{"compound": "elementary step CH2C(O)CHC* + * → CH2CCHC* + O* on Ni2Al3(10-11) with Al termination", "method": "r²SCAN+rVV10//rev-vdW-DF2", "remark": "not checked against measurements", "surface reaction energy ΔE, each adsorbate in its own cell [eV]": -0.56}